Simulation summary

gas-phase silyl group transfer between BBr3 and Si2H6 producing BBr2SiH3 and SiH3Br
functional: PBE0-D3(BJ)//ωB97X-D3(BJ)
remark: not checked against measurements
ΔH_rxn at 298 K: -4.2 kJ mol⁻¹

the gas-phase reaction Ge(SiMe3)4 → Ge(SiMe3)3 + SiMe3
functional: PBE0-D3(BJ)
bond strength as the dissociation enthalpy at T = 298 K: 304.6 kJ mol⁻¹
entropy of reaction, ΔS_rxn (T = 298 K, P = 1 bar): 227 J/(mol K)

clean Si(111)-(2×2) with adatoms, neutral In atom on Si's site, surface cell area 1.54 nm²
functional: HSE06-D3(BJ)//r2SCAN+rVV10
remark: r2SCAN+rVV10 missed its lab check; the reference has a trapped carrier, so it depends on that one's depth
segregation energy from the sixth atomic layer to an adatom's place (negative if favourable): -1.98 eV
segregation energy from the sixth atomic layer to the top atomic layer (a site that bears an adatom) (negative if favourable): -1.39 eV
segregation energy from the sixth atomic layer to the top atomic layer (a threefold site) (negative if favourable): -0.95 eV
energy change on moving the atom from the sixth layer to the second layer: -0.71 eV
ΔE_seg from layer 6 to layer 3, negative when the atom prefers layer 3: -0.52 eV

aqueous oxidation of the Si-Si bond of SiH(OSiH3)(SiH3)-SiH3 (a cluster model of silicon's native oxide) by H2O2, stepwise oxidative pathway, 1 M etchant, 3 added explicit waters
functional: LC-ωPBE-D3(BJ)/SMD//B3LYP-D4
remark: this method missed its lab check; in ωB97M-V/SMD it lies below a neighboring minimum, so is no barrier from that side
Gibbs free energy of the first transition state (Si-O bond formation and 2 H transfers) relative to the separated reactants at 25 °C: 75.2 kJ mol⁻¹

rutile TiO2 (P42/mnm), Fe on Ti's site, charge +2, spin 2, about Cs symmetry, nucleus: O with 1 Fe at 1.90 Å and 2 Ti at 1.95 to 2.00 Å, 1.9 Å from the atom with the most spin, mean of 2 alike
functional: r2SCAN on HSE06 geometries
remark: in a test radical the isotropic part was over 25% off the all-electron value
isotropic hyperfine interaction with the oxygen-17 nucleus: -3.38 MHz
¹⁷O anisotropic hfi parameter (A∥ − a)/2: 2.95 MHz

single Zn atom on free-standing graphene with a six-atom hole (one ring)
functional: r2SCAN+rVV10
remark: this method missed its lab check
binding energy at the global-minimum site with respect to the free atom, positive if bound: 3.62 eV
most favorable site energy measured from bulk zinc: -1.93 eV
most favorable site energy, adatom on the perfect sheet as reference: -3.47 eV

otherwise H-terminated Si(001)-(2×1) with rebonded SB steps, reaction Ga(CH3)3(g) → Ga(CH3)2* + CH3* (dissociative adsorption) at the two atoms of the upper terrace's last dimer (bare Si and bare Si), surface cell area 4.73 nm²
functional: r2SCAN+rVV10
remark: this method missed its lab check on barriers; a bare dimer is flat rather than buckled in some state; no saddle was found; the barrier from the intact adsorbed state is unknown
activation energy from the start of the reaction path: 0.00 eV

the gas-phase dissociative ionization e⁻ + InMe(NMe3) → In(NMe3)⁺ + CH3 + 2 e⁻
functional: B2GP-PLYP-D3(BJ)//ωB97X-D3(BJ)
remark: not checked against measurements
thermodynamic energy threshold E_thr at 0 K: 6.89 eV

free-standing defect-free h-BN monolayer with one Cu adatom, at 2% biaxial tensile strain
functional: r2SCAN+rVV10
remark: this method missed its lab check
binding energy at the global-minimum site with respect to the free atom, positive if bound: 0.62 eV
energy of the transition state for crossing the sheet, with the free atom as zero: 5.52 eV
most favorable site energy measured from bulk copper: 3.51 eV
formation energy of the pass-through transition state, referenced to bulk Cu: 9.65 eV

zinc sulfide (F-43m), extrinsic (extra-plane) stacking fault on (111), with a periodicity of 50 Å
functional: HSE06 on r2SCAN geometries
remark: a shift away from the gap comes only from the repetition
calculated narrowing of the energy gap Eg: -0.005 eV
valence-band offset relative to the perfect crystal (positive when the edge is higher): 0.005 eV
conduction band offset relative to the perfect crystal (positive upward): 0.010 eV

SiH2(CO) → SiH2 + CO (gas phase)
functional: ωB97M-V//ωB97X-D3(BJ)
remark: not checked against measurements
D_0: 0.95 eV

amorphous Al2O3 bearing 7.2 OH groups per square nanometer, surface Al atom (bonded to 5 O, and to O of the adsorbate; 1.9 Å below the adsorbate-free surface's top heavy atom) beside intact adsorbed tBuOH, at a coverage of 0.90/nm²
functional: r2SCAN ΔSCF on r2SCAN+rVV10 geometries
remark: one small patch, and a learned potential made the glass; the surface is metastable, as it has a lower form; its calibration, in a metal, may not carry over
Al 2p3/2 binding energy (referenced to the vacuum level of the adsorbate-free surface, calibrated to one measured line): 79.98 eV

V_O defect in the interface region of a-HfO2 on a-Al2O3, mixed Al/Hf coordination (1 Al, 3 Hf), 0.5 Å inside a-HfO2 from interface 2
functional: TASK
remark: one site in one model; not converged with the cell's size; the same calculation in HSE06 missed its lab check
thermodynamic transition level ε(0/-2) relative to the valence band maximum of amorphous HfO2: 3.62 eV

Cu2O(100) with 5.6 bridging OH/nm² (model of native copper oxide), reaction O-H* + HfCl4 → O-HfCl3* + HCl at a full inhibitor layer of aniline (bound by aniline + OH* → C6H6N* + H2O; 4.2 per nm²), less one molecule per cell,, surface cell area 1.43 nm², p = 10 Pa
functional: transition-state theory on r2SCAN+rVV10
remark: not checked against measurements; with estimated vibrations
log10 of the site-normalized net reaction rate in s⁻¹ at 150 °C, with competing channels neglected: 3.1
log10 of the site-normalized net reaction rate in s⁻¹ at 250 °C, with competing channels neglected: 4.0
log10 of the site-normalized net reaction rate in s⁻¹ at 350 °C, with competing channels neglected: 3.9

gas-phase reaction Si(OCH3)3(CH2CH2CH3) + SiH(OSiH3)3 → SiH(OCH3)2(CH2CH2CH3) + Si(OCH3)(OSiH3)3, second reactant: a molecular model of a hydride; surface modeled: silica
functional: transition-state theory with Eckart tunneling on ωB97M-V//ωB97X-D3(BJ)
remark: not checked against measurements
base-10 logarithm of the high-pressure-limit probability of reaction per collision at 100 °C: -19.0
base-10 logarithm of the high-pressure-limit probability of reaction per collision at 200 °C: -16.7
base-10 logarithm of the high-pressure-limit probability of reaction per collision at 300 °C: -15.1
base-10 logarithm of the high-pressure-limit probability of reaction per collision at 400 °C: -13.9

rutile SnO2 (P42/mnm), vacancy on O's site, charge +2, no free-carrier scattering, averaged over directions
functional: HSE06 (partly with r2SCAN force constants) + T-matrix and Boltzmann transport
remark: the same calculation in r2SCAN missed its lab check on dopants that give free carriers; the defect's scattering is probably a little low; a lower structure may have been missed; this charge state may not be the stable one
defect density required to reduce the lattice thermal conductivity by 10% at 300 K: 2.5e+19 per cm³
defect density required to reduce the lattice thermal conductivity by 50% at 300 K: 3.4e+20 per cm³

α-quartz silica, Li_i center, charge 0, spin 1/2, about C1 symmetry, nucleus: O with 2 Si at 1.60 to 1.61 Å, 3.46 Å from the atom with the most spin
functional: HSE
remark: this charge is never the stable one; its structure isn't quite that of the measured centre
local p-channel spin population (PAW-sphere projection): 0.005 electrons

ordered Hf0.5Zr0.5O2 (Pc), V_Hf center, polar orthorhombic phase, Hf and Zr in alternate (001) planes, charge -1, spin 1/2, about C1 symmetry, nucleus: Zr with 7 O at 2.05 to 2.33 Å, 4.18 Å from the atom with the most spin
functional: HSE
remark: the state is in doubt
quadrupole interaction constant eQV_zz/h for zirconium-91: -26.1 MHz
nuclear quadrupole coupling asymmetry η: 0.65
Voronoi atomic spin population ρ: 0.000 electrons

gas-phase ion-pair formation e⁻ + nBuOH → CH3CH2CH2CHOH⁺ + H⁻ + e⁻, parent molecule: 1-butanol
functional: r2SCAN-D4//ωB97X-D3(BJ)
remark: not checked against measurements
thermodynamic energy threshold E_thr at 0 K: 9.62 eV

Cl-covered monoclinic HfO2(-111), 9.2 Cl atoms/nm², reaction Hf* + Cl* + Hdmae(g) → Hf(dmae)* + HCl(g) (dmae = 2-dimethylaminoethoxide) at a top Hf atom (originally bonded to 4 O and 3 Cl), surface unit cell of 1.31 nm²
functional: rev-vdW-DF2//r2SCAN+rVV10
remark: not checked against measurements; includes the strain of a crowded layer; may include a rearrangement of the surface
ligand uptake energy (negative = exothermic): -1.41 eV

cation–anion co-doped tetragonal Hf0.5Zr0.5O2 (P42/nmc) with La on 3.12% of cation sites and F on 1.56% of anion sites, zero stress, one Zr16Hf15LaO63F special quasirandom structure (SQS)
functional: r2SCAN+rVV10
cell volume divided by the number of cation sites: 33.73 Å^3

O2 interstitial in amorphous In2O3, next to a void, where at charge 0 it settles as molecular O2 in the triplet state, one O lacking metal bonds and the other forming a 2.54 Å bond to In
functional: r²SCAN
remark: a learned potential made the glass; not checked against measurements, and a related check on crystals missed; one site in one model
(0/1-) level's depth below the conduction band minimum: 0.22 eV

wurtzite GaN alloyed with Lu at 8.33% of the cation sites, zero stress, single Ga44Lu4N48 SQS, lowest-energy unconstrained switching path found, 48 f.u. reversed
functional: r²SCAN
remark: not checked against measurements
polarization reversal barrier: 99.3 meV per formula unit

gas-phase dissociative ionization e⁻ + Mo(C4H6) → Mo + 1,3-C4H6⁺ + 2 e⁻, ligand: butadiene
functional: B2GP-PLYP-D3(BJ)//ωB97X-D3(BJ)
remark: not checked against measurements; a ground state's spin is unsure
thermodynamic energy threshold E_thr at 0 K: 10.22 eV

wurtzite beryllium oxide, Mo_Be center
functional: r²SCAN
remark: the spin is unsure
μ_Mo in the PAW sphere at defect charge state q = +3: 0.81 μ_B
μ_Mo in the PAW sphere at defect charge state q = +2: 1.65 μ_B
μ_Mo in the PAW sphere at defect charge state q = -1: 3.74 μ_B
μ_Mo in the PAW sphere at defect charge state q = -2: 1.36 μ_B
μ_Mo in the PAW sphere at defect charge state q = -3: 0.75 μ_B

gaseous SOCl2, name: thionyl chloride
functional: B2GP-PLYP-D3(BJ)//ωB97X-D3(BJ)
electron affinity (adiabatic): 2.51 eV

gas-phase reaction LaCp3(NMe3) → LaCp3 + NMe3
functional: a collision-limit estimate on ωB97M-V//PBE0-D3(BJ)
remark: not checked against measurements
maximum possible log10 k∞ at 200 °C, k∞ in s⁻¹: 9.8
maximum possible log10 k∞ at 300 °C, k∞ in s⁻¹: 11.3
maximum possible log10 k∞ at 400 °C, k∞ in s⁻¹: 12.4

bare Cu(111) surface, reaction HfCl4 → HfCl3* + Cl* at a full inhibitor layer of 1,3-dimethylimidazol-2-ylidene (bound by IMe → C5H7N2* + ½ H2; 3.4 per nm²), less one molecule per cell,, 1.48 nm² surface unit cell
functional: r2SCAN+rVV10
remark: the inhibitors move aside, over an unknown barrier
QTAIM charge of the reacting Hf atom at the transition state: 2.16 e
QTAIM charge of the reacting Cl atom at the transition state: -0.62 e

glassy InGaZnO4, O atom (bonded to 1 In, 1 Ga and 1 Zn; to 2 Ga and 1 Zn without the defect; 3.05 Å from the defect) at an O vacancy holding one H (charge -1; as H on metal; the missing O was bonded to 1 In, 2 Ga and 1 Zn; nearest metals Ga at 1.8 Å, Ga at 2.1 Å, In at 2.3 Å, Zn at 2.4 Å and In at 3.7 Å)
functional: r²SCAN
remark: such values missed their lab check; a learned potential made the glass; metals trap two of the electrons, and in HSE06 such forms are almost never as stable as charge +1
nuclear quadrupole coupling constant C_Q of ¹⁷O: -4.83 MHz
asymmetry parameter of the nuclear quadrupole interaction: 0.88

CH adsorbed on Ru(0001) already carrying 3.9 CO adsorbates per square nanometre, 1.02 nm² surface supercell
functional: rev-vdW-DF2
nearest-neighbour C_ads–Ru_surf distance: 2.00 Å
carbon–hydrogen bond length in the adsorbate: 1.11 Å

zinc-blende indium arsenide, H_As center, 1E20 defects/cm3 of charge +2, H shifted off its lattice site (interstitial-like, adjacent vacancy), phonon scattering by carriers not included
functional: r2SCAN + T-matrix and Boltzmann transport
remark: this method missed its lab check on dopants that give free carriers; the host's gap nearly or wholly closes in this functional
phonon thermal conductivity at 300 K with the defect's mass mismatch but unchanged force constants: 20.8 W m-1 K-1

clean NiSi(010) (Pnma setting, b the shortest axis), C atom (bonded to 3 H and C; one of 2 alike) of intact adsorbed acetone, at a coverage of 0.89/nm²
functional: r2SCAN ΔSCF on r2SCAN+rVV10 geometries
remark: not checked against measurements; the thin slab distorts; the surface is metastable, as it has a lower form
core-level C 1s binding-energy shift (relative to C bonded to 3 H and C in gaseous acetone, after adding the adsorbate-free surface's work function): -2.19 eV
initial-state part of the C 1s shift (relative to C bonded to 3 H and C in gaseous acetone, after adding the adsorbate-free surface's work function): 0.16 eV
final-state (screening) part of the C 1s shift (relative to C bonded to 3 H and C in gaseous acetone, after adding the adsorbate-free surface's work function): -2.35 eV